At the r2SCAN meta-GGA level, CaPd3Cu2 [P6/mmm] shows a mean Bader basin volume (Ca) of 13.9 Å³, a mean Bader basin volume (Pd) of 19.8 Å³ and a mean Bader basin volume (Cu) of 13.8 Å³.

According to r2SCAN meta-GGA, Sc2PtAu [Amm2] has a mean Bader basin volume (Sc) of 10.9 Å³, a mean Bader basin volume (Pt) of 28.0 Å³ and a mean Bader basin volume (Au) of 27.1 Å³.

At the r2SCAN meta-GGA level, ScCu2Sn2 [I4/mmm, #139] shows a mean Bader basin volume (Sc) of 13.7 Å³, a mean Bader basin volume (Cu) of 15.5 Å³ and a mean Bader basin volume (Sn) of 26.0 Å³.

At the r2SCAN meta-GGA level, RaGa2O4 [P6322, #182] shows a mean Bader basin volume (Ra) of 29.6 Å³, a mean Bader basin volume (Ga) of 9.0 Å³ and a mean Bader basin volume (O) of 16.5 Å³.

At the r2SCAN meta-GGA level, Li5CuF8 [R-3m, #166] shows a mean Bader basin volume (Li) of 2.9 Å³, a mean Bader basin volume (Cu) of 6.9 Å³ and a mean Bader basin volume (F) of 14.3 Å³.

According to r2SCAN meta-GGA, Ba4NiGa3 [Pmm2, #25] has a mean Bader basin volume (Ba) of 33.4 Å³, a mean Bader basin volume (Ni) of 28.9 Å³ and a mean Bader basin volume (Ga) of 33.7 Å³.

According to r2SCAN meta-GGA, MgNi6Si6 [P6/mmm] has a mean Bader basin volume (Mg) of 5.3 Å³, a mean Bader basin volume (Ni) of 11.5 Å³ and a mean Bader basin volume (Si) of 13.5 Å³.

At the r2SCAN+rVV10 level, C20H13BrClN3O [P-1, #2] shows a mean Bader basin volume (C) of 10.0 Å³, a mean Bader basin volume (H) of 6.3 Å³, a mean Bader basin volume (O) of 18.2 Å³, a mean Bader basin volume (N) of 13.9 Å³, a mean Bader basin volume (Br) of 37.8 Å³ and a mean Bader basin volume (Cl) of 28.6 Å³.

At the r2SCAN meta-GGA level, Rh2Cu [C2/m, #12] shows a mean Bader basin volume (Rh) of 14.4 Å³ and a mean Bader basin volume (Cu) of 10.8 Å³.

At the r2SCAN+rVV10 level, Tl2AgCdBr5 [Cmc21, #36] shows a mean Bader basin volume (Tl) of 30.4 Å³, a mean Bader basin volume (Ag) of 22.7 Å³, a mean Bader basin volume (Cd) of 17.5 Å³ and a mean Bader basin volume (Br) of 33.4 Å³.

At the r2SCAN meta-GGA level, RbBe2InF8 [C2/m] shows a mean Bader basin volume (Rb) of 27.1 Å³, a mean Bader basin volume (Be) of 1.3 Å³, a mean Bader basin volume (In) of 11.0 Å³ and a mean Bader basin volume (F) of 16.2 Å³.

At the r2SCAN meta-GGA level, NbRuP [Pnma, #62] shows a mean Bader basin volume (Nb) of 13.1 Å³, a mean Bader basin volume (Ru) of 14.9 Å³ and a mean Bader basin volume (P) of 14.3 Å³.

At the r2SCAN meta-GGA level, CaPtSn2 [Cmcm] shows a mean Bader basin volume (Ca) of 14.4 Å³, a mean Bader basin volume (Pt) of 26.8 Å³ and a mean Bader basin volume (Sn) of 25.6 Å³.

At the r2SCAN meta-GGA level, BaFe2C2 [I4/mmm] shows a mean Bader basin volume (Ba) of 24.2 Å³, a mean Bader basin volume (Fe) of 9.9 Å³ and a mean Bader basin volume (C) of 13.3 Å³.

According to r2SCAN+U, KCuPO4 [Cmce, #64] has a mean Bader basin volume (K) of 20.8 Å³, a mean Bader basin volume (Cu) of 11.6 Å³, a mean Bader basin volume (P) of 2.8 Å³ and a mean Bader basin volume (O) of 15.9 Å³.

According to r2SCAN meta-GGA, La5Y2In [Fmm2, #42] has a mean Bader basin volume (La) of 34.4 Å³, a mean Bader basin volume (Y) of 28.3 Å³ and a mean Bader basin volume (In) of 41.4 Å³.